Calculated properties

Be₄Na₄As₃P (I4mm) by PBEsol → bulk modulus B 48 GPa
ZrSr₄Ba₂O₈ (I4/mmm) by SevenNet-0 (machine-learned potential) → bulk modulus B 83 GPa
NbWCSi (Pmm2) by PBEsol → bulk modulus B 239 GPa
SnRbH (Ama2) by PBEsol → bulk modulus B 14 GPa
Al₆ZrSc₂ (P6/mmm) by PET-OMat-S (machine-learned potential) → bulk modulus B 91 GPa
AlPtSi (F4̄3m) by PBEsol → bulk modulus B 159 GPa
SrMg2SbBi (P3m1) by PET-OMAD-S (machine-learned potential) → bulk modulus B 36 GPa
Be₄HgSe₄Te (Imm2) by PBEsol → bulk modulus B 69 GPa
HgSn₂Pb₂Te₅ (Cm) by PBEsol → bulk modulus B 37 GPa
Ba₂CN₂F₂ (P3̄m1) by PBEsol → bulk modulus B 56 GPa
SnZnZrAl (Pmmm) by PET-MAD-S 1.6 (machine-learned potential) → bulk modulus B 92 GPa
Ga3AlAsBi3 (Pmm2) by PBEsol → bulk modulus B 47 GPa
BiMgSbF₈ (Cm) by HSE06+D3(BJ) → bulk modulus B 56 GPa
Sr3NiO4 (R-3c) by PET-OMat-S (machine-learned potential) → bulk modulus B 82 GPa
CdFeRhSc (F4̄3m) by PET-OMat-S (machine-learned potential) → bulk modulus B 118 GPa
Hf2SSeTe2 (P3m1) by optB88-vdW → bulk modulus B 32 GPa